DFT results

trigonal Mg5P4Sr in P-3m1, No. 164 | HSE06 | V/N: 21.2 A^3/atom
tetragonal Cu4Ni4Rh in I4/mmm, No. 139, (001) facet, t_film = 3.5 Å | HSE06 (remark: doubtful: it includes the strain energy of another functional's geometry) | γ_surf: 1.30 J/m²
rhombohedral Cr3GaSe8Zn2 in R-3m, No. 166, neutral Se vacancy (V_Se) (next to 2 Cr, 1 Ga and 1 Zn), 28-atom host supercell | PBE0 (remark: not the ground state; doubtful: the moment doesn't fit the electron count, so bands are partly filled on this k-mesh) | calculated largest spacing between adjacent energy levels near the Fermi level: 0.215 eV | calculated ε(lowest unoccupied) − ε(highest occupied): 0.000 eV | cell spin magnetic moment: 19.75 μB | largest local spin magnetic moment μ_spin: 3.574 μB
trigonal Cd3Mg3S2Se4 in P3m1, No. 156 | DD-r2SCANH | calculated largest spacing between adjacent energy levels near the Fermi level: 2.717 eV | calculated ε(lowest unoccupied) − ε(highest occupied): 2.717 eV
tetragonal GeO8Zr3 in I-42m, No. 121, neutral Ge on the Zr site (Ge_Zr) (4-fold site), 24-site supercell, all Δμ = 0 relative to the elemental phases | PBEsol | formation energy: 5.77 eV
orthorhombic ordered Si0.5Ge0.5 in Pmm2, No. 25, neutral Si vacancy (V_Si) (site 4 of 5), germanium-rich, 64 atoms/cell | PBEsol (remark: doubtful: a label or description may not fit the structure that was computed) | formation energy: 2.91 eV
monoclinic GaInSe3 in C2/m, No. 12, Al substituting for Ga (Al_Ga), site fraction 1/6 | LDA | calculated largest spacing between adjacent energy levels near the Fermi level: 0.502 eV | calculated ε(lowest unoccupied) − ε(highest occupied): 0.502 eV
tetragonal AgBiPd6 in P4/mmm, No. 123, neutral native Bi interstitial (Bi_i), 32-site supercell, all Δμ = 0 relative to the elemental phases | PBEsol | formation energy: 3.55 eV
monoclinic BiMg2Na3O6 in C2/m, No. 12, neutral Mg vacancy (V_Mg), 36-site supercell, all Δμ = 0 relative to the elemental phases | PET-OMat-S (machine-learned potential) | formation energy: 8.37 eV
triclinic Co16Ni2P9 in P1, No. 1, distant dopant pair | OFR2 | electronic density of states near the Fermi level (within about 0.4 eV): 0.751 states/eV per atom | spin polarization around the Fermi energy: -49.33 % | cell spin magnetic moment: 7.897 μB | largest local spin magnetic moment μ_spin: 1.115 μB
orthorhombic InPt4 in Imma, No. 74, (001) facet, t_film = 6.9 Å | r2SCAN+D3(BJ)-ATM+SOC | electronic density of states near the Fermi level (within about 0.2 eV): 0.942 states/eV per atom
cubic PdTiZn2 in F-43m, No. 216, Cu substituting for Pd (Cu_Pd), site fraction 1/8 | r2SCAN | length of lattice vector a: 6.127 Å | average of the 8 shortest interatomic distances from the doping site: 2.600 Å | ΔV/V (per-atom volumes): -0.743 %